Relaxed structures from a DFT study of these cases:
- Pd in place of one Ti atom 0.2 Å below the TiN(100) surface
- Pd in place of one Ti atom 2.2 Å below the TiN(100) surface
- Pd in place of one Ti atom 4.2 Å below the TiN(100) surface

They can include metastable forms, forms that only their symmetry keeps from distorting, and reference structures, such as a clean host or a free molecule. Many lattices were held, and may come from another functional. Learned potentials proposed many of the starting structures, and made any amorphous part.

A slab (48 N, 1 Pd and 47 Ti atoms), relaxed in rev-vdW-DF2 with the first 32 atoms held:
96
Lattice="8.4645 0 0 0 8.4645 0 0 0 24.1" pbc="T T F"
N 0 0 5.5
Ti 2.116 0 5.5
N 4.232 0 5.5
Ti 6.348 0 5.5
Ti 0 2.116 5.5
N 2.116 2.116 5.5
Ti 4.232 2.116 5.5
N 6.348 2.116 5.5
N 0 4.232 5.5
Ti 2.116 4.232 5.5
N 4.232 4.232 5.5
Ti 6.348 4.232 5.5
Ti 0 6.348 5.5
N 2.116 6.348 5.5
Ti 4.232 6.348 5.5
N 6.348 6.348 5.5
Ti 0 0 7.616
N 2.116 0 7.616
Ti 4.232 0 7.616
N 6.348 0 7.616
N 0 2.116 7.616
Ti 2.116 2.116 7.616
N 4.232 2.116 7.616
Ti 6.348 2.116 7.616
Ti 0 4.232 7.616
N 2.116 4.232 7.616
Ti 4.232 4.232 7.616
N 6.348 4.232 7.616
N 0 6.348 7.616
Ti 2.116 6.348 7.616
N 4.232 6.348 7.616
Ti 6.348 6.348 7.616
N -0.001 -0.001 9.742
Ti 2.116 0.001 9.723
N 4.233 -0.001 9.742
Ti 6.348 0.006 9.727
Ti 0.001 2.116 9.723
N 2.116 2.116 9.745
Ti 4.232 2.116 9.723
N 6.348 2.116 9.74
N -0.001 4.233 9.742
Ti 2.116 4.232 9.723
N 4.233 4.233 9.742
Ti 6.348 4.226 9.727
Ti 0.006 6.348 9.727
N 2.116 6.348 9.74
Ti 4.226 6.348 9.727
N 6.348 6.348 9.692
N 4.235 2.116 11.824
N 8.462 2.116 11.824
N 2.116 4.235 11.824
N 6.348 4.234 11.818
N 4.233 6.348 11.818
Ti 6.348 6.349 11.765
N 8.463 6.348 11.818
N 2.116 8.462 11.824
N 6.348 8.464 11.818
Ti 0 0 11.877
Ti 4.232 0 11.877
Ti 2.116 2.116 11.888
Ti 6.348 2.116 11.871
Ti 0 4.232 11.877
Ti 4.232 4.232 11.877
Ti 2.116 6.348 11.871
N 6.348 6.348 13.841
Ti 2.116 0 13.938
Ti 0 2.116 13.938
Ti 4.232 2.116 13.938
Ti 2.116 4.232 13.938
Ti 6.348 4.302 13.923
Ti 4.302 6.349 13.923
Ti 8.395 6.349 13.923
Ti 6.348 8.395 13.923
N 2.116 2.116 13.981
N 6.348 2.116 13.98
N 4.238 4.238 13.981
N 8.459 4.238 13.981
N 2.116 6.348 13.98
N 4.237 8.459 13.981
N 8.459 8.459 13.981
Ti 2.116 2.117 15.95
Ti 6.348 2.116 15.954
Ti 4.268 4.268 15.953
Ti 8.429 4.267 15.952
Ti 2.116 6.348 15.954
Ti 4.267 8.429 15.953
Ti 8.429 8.429 15.952
N 6.348 0.077 16.087
N 4.233 2.116 16.115
N 8.463 2.116 16.114
N 2.116 4.233 16.115
N 6.348 4.155 16.087
N 0.077 6.348 16.087
N 4.155 6.348 16.088
N 2.116 8.463 16.115
Pd 6.347 6.348 16.533

A slab (48 N, 1 Pd and 47 Ti atoms), relaxed in rev-vdW-DF2 with the first 32 atoms held:
96
Lattice="8.4645 0 0 0 8.4645 0 0 0 24.1" pbc="T T F"
N 0 0 5.5
Ti 2.116 0 5.5
N 4.232 0 5.5
Ti 6.348 0 5.5
Ti 0 2.116 5.5
N 2.116 2.116 5.5
Ti 4.232 2.116 5.5
N 6.348 2.116 5.5
N 0 4.232 5.5
Ti 2.116 4.232 5.5
N 4.232 4.232 5.5
Ti 6.348 4.232 5.5
Ti 0 6.348 5.5
N 2.116 6.348 5.5
Ti 4.232 6.348 5.5
N 6.348 6.348 5.5
Ti 0 0 7.616
N 2.116 0 7.616
Ti 4.232 0 7.616
N 6.348 0 7.616
N 0 2.116 7.616
Ti 2.116 2.116 7.616
N 4.232 2.116 7.616
Ti 6.348 2.116 7.616
Ti 0 4.232 7.616
N 2.116 4.232 7.616
Ti 4.232 4.232 7.616
N 6.348 4.232 7.616
N 0 6.348 7.616
Ti 2.116 6.348 7.616
N 4.232 6.348 7.616
Ti 6.348 6.348 7.616
N 0 0.004 9.744
N 4.232 0.002 9.737
Ti 0 2.116 9.744
N 2.118 2.116 9.737
Ti 4.232 2.116 9.688
N 6.346 2.116 9.737
N 0 4.229 9.744
Ti 2.113 4.235 9.727
N 4.232 4.23 9.737
Ti 6.351 4.235 9.727
Ti 0 6.348 9.742
N 2.12 6.348 9.744
Ti 4.232 6.348 9.744
N 6.345 6.348 9.744
Ti 2.113 8.462 9.727
Ti 6.351 8.462 9.727
N 2.117 0.001 11.819
N 6.347 0.001 11.819
N 0 2.116 11.824
N 4.232 2.116 11.75
N 2.117 4.231 11.818
N 6.347 4.231 11.818
N 0 6.348 11.816
N 4.232 6.348 11.824
Ti 0 0.014 11.878
Ti 4.232 0.039 11.873
Ti 2.155 2.116 11.873
Ti 6.309 2.116 11.873
Ti 0 4.218 11.878
Ti 4.232 4.193 11.873
Ti 2.13 6.348 11.878
Ti 6.334 6.348 11.878
Ti 2.134 0.018 13.922
Ti 6.33 0.018 13.922
Ti 0 2.116 13.902
Ti 2.134 4.214 13.922
Ti 6.33 4.214 13.922
Ti 0 6.348 13.903
Ti 4.232 6.348 13.902
N 0 0.004 13.98
N 2.03 2.116 13.973
N 6.434 2.116 13.973
N 0 4.228 13.98
N 4.232 4.318 13.973
N 2.12 6.348 13.98
N 6.344 6.348 13.98
N 4.232 8.378 13.973
Pd 4.232 2.116 14.528
Ti 0 4.24 15.946
Ti 2.108 6.348 15.946
Ti 6.356 6.348 15.946
Ti 0 8.456 15.946
Ti 2.103 2.116 16.002
Ti 6.361 2.116 16.002
Ti 4.232 4.245 16.002
Ti 4.232 8.451 16.002
N 2.116 0 16.106
N 6.348 0 16.106
N 0 2.116 16.128
N 2.116 4.232 16.106
N 6.348 4.232 16.105
N 0 6.348 16.119
N 4.232 6.348 16.128
N 4.232 2.116 16.588

A slab (48 N, 1 Pd and 47 Ti atoms), relaxed in rev-vdW-DF2 with the first 32 atoms held:
96
Lattice="8.4645 0 0 0 8.4645 0 0 0 24.1" pbc="T T F"
N 0 0 5.5
Ti 2.116 0 5.5
N 4.232 0 5.5
Ti 6.348 0 5.5
Ti 0 2.116 5.5
N 2.116 2.116 5.5
Ti 4.232 2.116 5.5
N 6.348 2.116 5.5
N 0 4.232 5.5
Ti 2.116 4.232 5.5
N 4.232 4.232 5.5
Ti 6.348 4.232 5.5
Ti 0 6.348 5.5
N 2.116 6.348 5.5
Ti 4.232 6.348 5.5
N 6.348 6.348 5.5
Ti 0 0 7.616
N 2.116 0 7.616
Ti 4.232 0 7.616
N 6.348 0 7.616
N 0 2.116 7.616
Ti 2.116 2.116 7.616
N 4.232 2.116 7.616
Ti 6.348 2.116 7.616
Ti 0 4.232 7.616
N 2.116 4.232 7.616
Ti 4.232 4.232 7.616
N 6.348 4.232 7.616
N 0 6.348 7.616
Ti 2.116 6.348 7.616
N 4.232 6.348 7.616
Ti 6.348 6.348 7.616
N 2.123 6.342 9.558
Ti 2.118 0.011 9.732
Ti 0.005 2.116 9.74
Ti 4.229 2.115 9.74
Ti 2.118 4.224 9.739
Ti 6.349 4.236 9.74
Ti 4.241 6.346 9.739
Ti 8.454 6.347 9.732
Ti 6.349 8.46 9.74
N 2.116 2.116 9.751
N 6.349 2.116 9.75
N 0.004 4.235 9.757
N 4.231 4.234 9.757
N 6.349 6.348 9.751
N 0.005 8.46 9.757
N 4.23 8.46 9.757
Pd 2.083 6.38 11.641
N 0.006 2.114 11.831
N 4.23 2.114 11.831
N 6.351 4.235 11.831
N 6.351 8.459 11.831
N 2.123 0.095 11.874
Ti 2.115 2.119 11.886
Ti 6.35 2.115 11.894
N 2.124 4.146 11.876
Ti 0.007 4.24 11.898
Ti 4.228 4.237 11.898
N 4.319 6.341 11.876
Ti 6.346 6.349 11.886
N 8.37 6.341 11.874
Ti 0.01 8.455 11.898
Ti 4.225 8.457 11.898
Ti 0.023 2.112 13.936
Ti 4.215 2.112 13.937
Ti 2.12 4.235 13.948
Ti 6.353 4.249 13.937
Ti 0.012 6.344 13.947
Ti 4.23 6.344 13.948
Ti 6.353 8.441 13.936
Ti 2.12 8.452 13.947
N 2.119 2.111 13.998
N 6.351 2.113 14
N 0.007 4.231 14.003
N 4.234 4.231 14.004
N 6.353 6.345 13.998
N 0.007 8.458 14.002
N 4.233 8.458 14.003
N 2.124 6.341 14.211
Ti 4.239 -0.001 15.979
Ti 2.121 2.113 15.977
Ti 6.352 2.112 15.963
Ti 0.001 4.225 15.979
Ti 4.24 4.224 15.98
Ti 6.352 6.344 15.977
Ti 0.002 8.463 15.978
N 0.005 2.111 16.136
N 4.236 2.111 16.138
N 6.353 4.229 16.138
Ti 2.123 6.342 16.119
N 6.353 8.46 16.136
N 2.121 4.226 16.161
N 0.003 6.344 16.159
N 4.238 6.344 16.162
N 2.121 8.461 16.159
